Task: estimate the DFT-PBEsol result for GeSiO4 (P21).
Answer: a-axis lattice constant 4.999 Å, unit cell dimension b 5.037 Å and c lattice constant 7.036 Å

Task: estimate the DFT-PBEsol result for TiNbAlC (11-20) (P-3m1) (4.6 Å thin film).
Answer: average nearest-neighbor distance 2.228 Å, slab thickness between the outermost nuclei 2.996 Å and smallest interatomic separation 2.013 Å